Simulation summary

Crystal  Symmetry  System  Theory  Result
BaPtO3  P63mc  (10-10) surface, ending in Ba over O, from the bulk band edges  HSE06  ionization potential 4.63 eV
tetragonal Pr5GeSi2 (001)  I4/mcm  top layer a half layer of Ge, then 2 Pr  r2SCAN  surface energy 0.87 J/m2